DFT results

RPBE//r2SCAN+rVV10 predicts that the reaction PC4H11O3* + PC4H10O3* → P2C8H19O5* + H2O* at a full inhibitor layer of butylphosphonic acid (bound by BuPO3H2 → PC4H10O3* + ½ H2; 5.7 per nm²) on clean (0001) surface of ruthenium (1.57 nm² surface unit cell) (remark: r2SCAN+rVV10 missed its lab check on layers' densities and losses; other bonds change too; the products may lie far above their lowest places) has a reaction energy excluding product desorption of 1.42 eV.
rev-vdW-DF2 predicts that the reaction tmeda* → CH3N(CH3)CH2CHN(CH3)CH3* + H* on Al/Co-terminated CoAl(110) (tmeda: tetramethylethylenediamine) (remark: not checked against measurements) has a ΔE of reaction with adsorbates at infinite separation of -0.57 eV.
r2SCAN+rVV10//rev-vdW-DF2 predicts that bond scission in Mo(NH)(CO)₂* to give Mo(NH)(CO)* and CO* on a β-Mo₂N(001) slab terminated by Mo and N atoms (remark: this method puts whole depositions too far uphill) has a ΔE of reaction with adsorbates at infinite separation of 0.04 eV.
optB88-vdW//r2SCAN+rVV10 gives the reaction C2H5O* → C2H5* + O* at a full inhibitor layer of ethanol (bound by EtOH → C2H5O* + ½ H2; 6.7 per nm²) on bare W(110) (1.48 nm² cell) (remark: r2SCAN+rVV10 missed its lab check on layers' densities and losses; the products may lie far above their lowest places) a reaction energy excluding product desorption of -1.13 eV.
r2SCAN+rVV10//rev-vdW-DF2 predicts that CH₂CNCH₂(ads) → CH₂NCCH(ads) + H(ads) on NiSi(111) with mixed Ni/Si termination (remark: not checked against measurements; the surface itself rearranges) has a ΔE of reaction with adsorbates at infinite separation of -0.13 eV.
RPBE//rev-vdW-DF2 predicts that the surface reaction RhCl(CO)₂(ads) + AlH₃(ads) → AlH₃Cl(ads) + Rh(CO)₂(ads) on Rh(111) (remark: this method puts whole depositions too far uphill) has a ΔE of reaction with adsorbates at infinite separation of -1.01 eV.
optB88-vdW//r2SCAN+rVV10 gives the reaction Hf(NMe2)4 → C8H23HfN4* + H* (by C-H scission; Hf(NMe2)4 = tetrakis(dimethylamido)hafnium) at a full inhibitor layer of bis(dimethylamino)dimethylsilane (bound by SiMe2(NMe2)2 → SiC6H17N2* + ½ H2; 2.0 per nm²), less one molecule per cell, on clean (110) surface of molybdenum (1.54 nm² surface unit cell) (remark: not checked against measurements; the inhibitors move aside, over an unknown barrier) a reaction energy before product desorption, relative to the separated reactants of -1.70 eV.
rev-vdW-DF2 predicts that the surface reaction Al(CH₃CH(CH₂)CH₃)3Cl(ads) + TaCl₄(ads) → Al(CH₃CH(CH₂)CH₃)2Cl(ads) + Ta(CH₃CH(CH₂)CH₃)Cl₄(ads) on Al₃Ta(110) with Al termination (remark: this method puts whole depositions too far uphill; the program warned about an electronic state; a pose with a barely broken bond is lower) has a ΔE of reaction with adsorbates at infinite separation of 0.49 eV.
RPBE//rev-vdW-DF2 gives the reaction SiI* → I* + Si* on Si-terminated TiSi(210) (axes b < c < a) (remark: not checked against measurements) a ΔE of reaction with adsorbates at infinite separation of -0.18 eV.
HSE06-D3(BJ)//r2SCAN+rVV10 with a ωB97M-V cluster correction predicts that the reaction Cl* + H* → HCl(g) (recombinative desorption) at the two atoms of one dimer (Si-Cl and Si-H) on otherwise H-covered Si(001)-2×1, with one C atom just under the site (2.36 nm² cell) (remark: not checked against measurements) has an energy change of reaction, final state = separated products of 3.24 eV, an energy change of reaction up to the adsorbed products of 3.01 eV and a ΔE_des of the gaseous product of 0.23 eV.
r2SCAN+rVV10//rev-vdW-DF2 gives RhCl(PF₃)* -> Rh(PF₃)* + Cl* on RhSi(011) with the MnP structure, Si-terminated, in the b < a < c setting (remark: this method puts whole depositions too far uphill) a ΔE of reaction with adsorbates at infinite separation of -0.12 eV.
rev-vdW-DF2//r2SCAN+rVV10 predicts that the reaction O-H* + O-MoCl4* → (O)2MoCl3* + HCl (later ligand exchange; following O-H* + MoCl5 → O-MoCl4* + HCl; the grafted Mo is bonded to one O of the surface) on hydroxylated α-Al₂O₃(0001) surface (15.3 bridging OH nm⁻²) (surface cell area 1.37 nm²) (remark: not checked against measurements; other bonds change too) has an energy change of reaction, final state = separated products of 0.49 eV, an energy change of reaction up to the adsorbed products of -0.25 eV and a ΔE_des of the gaseous product of 0.74 eV.
rev-vdW-DF2 gives *SiH₄ → *SiH₃ + *H on t-WSi₂(112) (tetragonal phase, Si-terminated) (remark: not checked against measurements) a ΔE of reaction with adsorbates at infinite separation of -1.17 eV.
r2SCAN+rVV10 predicts that the reaction B-O + H2O → B-OH + H-O of one molecule with one B-O bond in BSG dielectric containing four boron atoms per 15 silicon atoms (represented by Si₃₀B₈O₇₂) (3-bond average, typical sites) (remark: this method missed its lab check on reaction energies; the glass is a bond-switching model) has a ΔE_rxn (vs. free molecule + empty glass, negative = favourable) of -0.29 eV.
r2SCAN+rVV10 gives the reaction MoCl5 → MoCl4* + Cl* at a full inhibitor layer of trimethoxy(propyl)silane (bound by Si(nPr)(OMe)3 + H* → SiC5H13O2* + CH4O; 2.0 per nm²) on amorphous TiO₂ with 4.1×10¹⁴ OH/cm² (1.46 nm² surface unit cell) (remark: not checked against measurements; one patch of a glass that a learned potential made) a reaction energy before product desorption, relative to the separated reactants of -1.45 eV.
rev-vdW-DF2 on r2SCAN+rVV10 geometries predicts that the reaction Si-O + HF → Si-F + H-O of one molecule with one Si-O bond in densified vitreous SiO₂ (3-bond average, typical sites) (remark: the same calculation in r2SCAN+rVV10 missed its lab check on reaction energies; the glass is a bond-switching model; at some sites the attacked bond doesn't fully break) has a ΔE_rxn (vs. free molecule + empty glass, negative = favourable) of 0.52 eV.
r2SCAN+rVV10 gives the reaction SiH4 → SiH3* + H* (dissociative adsorption) on uncovered Ir(111) surface (surface cell area 1.02 nm²) (remark: not checked against measurements; other bonds change too) an overall reaction energy, from the separated reactants to the product of -2.78 eV.
RPBE//rev-vdW-DF2 gives the reaction Ta(N(CH3)2)* → Ta* + N(CH3)2* on N-terminated ε-TaN(10-11) (remark: this method puts whole depositions too far uphill) a ΔE of reaction with adsorbates at infinite separation of 0.77 eV.
r2SCAN+rVV10//rev-vdW-DF2 predicts that the reaction C2H4* → 2 CH2* on Si-terminated C49-TiSi2(021) (axes a < c < b) (remark: not checked against measurements) has a ΔE of reaction with adsorbates at infinite separation of 0.00 eV.
r2SCAN+rVV10//rev-vdW-DF2 gives the reaction CH3CHCH2* → CH3CHCH* + H* on Al/Sc-terminated Al3Sc(111) (remark: not checked against measurements) a ΔE of reaction with adsorbates at infinite separation of 0.11 eV.
optB88-vdW//r2SCAN+rVV10 gives the reaction Ru(tmm)(CO)3 → Ru(tmm)(CO)2* + CO (Ru(tmm)(CO)3 = tricarbonyl(trimethylenemethane)ruthenium) at a full inhibitor layer of butanethiol (bound by BuSH + OH* → C4H9S* + H2O; 3.0 per nm²) on hydroxylated monoclinic ZrO2(-111), with 4.5 bridging OH per nm² (1.33 nm² cell) (remark: not checked against measurements) a reaction energy before product desorption, relative to the separated reactants of 0.85 eV.
r2SCAN+rVV10//rev-vdW-DF2 predicts that splitting of Ti(NH₂)Cl* into TiCl* + NH₂* on the mixed nitrogen/titanium-terminated TiN(100) surface (remark: this method puts whole depositions too far uphill) has a ΔE of reaction with adsorbates at infinite separation of 1.87 eV.
optB88-vdW//r2SCAN+rVV10 predicts that the reaction Cl* + SiH4 → H* + SiH3Cl on Si₀.₅Ge₀.₅(100)-2×1 surface with one chlorine atom bonded to each end of every dimer (1.22 nm² surface unit cell) (remark: not checked against measurements; one random arrangement of the alloy) has a reaction energy before product desorption, relative to the separated reactants of -0.17 eV and an E(separated products) − E(separated reactants) of -0.13 eV.
rev-vdW-DF2//r2SCAN+rVV10 gives the reaction [C4H8O]* + Ru(PhEt)(Et-chd) → [C4H8O]Ru(PhEt)* + Et-chd (Ru(PhEt)(Et-chd) = (1-ethyl-1,4-cyclohexadiene)(ethylbenzene)ruthenium) at a full inhibitor layer of butanal (bound by butanal → C4H8O*; 0.9 per nm²) on non-crystalline Si₃N₄ with 4.3 surface NH₂ and 4.3 surface NH per square nanometer (1.16 nm² surface unit cell) (remark: not checked against measurements; a spectator ligand has slipped on or left its metal; its edge-sharing tetrahedra may be unusually reactive; one patch of a glass that a learned potential made; the slab has a lower form) a reaction energy before product desorption, relative to the separated reactants of 1.51 eV and an E(separated products) − E(separated reactants) of 2.30 eV.